crystal, symmetry, theory, result
NiRhPt14, No. 38, r2SCAN, computed band gap 0.00 eV
BaMg3Al, P21/m, r2SCAN, volume 28.8 Å^3/atom